| compound | symmetry | theory | result |
|---|---|---|---|
| tetragonal CaTaRu2 | P4/mmm, tetragonal | r2SCAN | resistivity times mean free path along worst axis 14.8 ×10⁻¹⁶ Ω m² |
| monoclinic MnNiSi | P21/m, monoclinic | r2SCAN | resistivity times mean free path along worst axis 33.2 ×10⁻¹⁶ Ω m²; spin polarisation of current 55 % |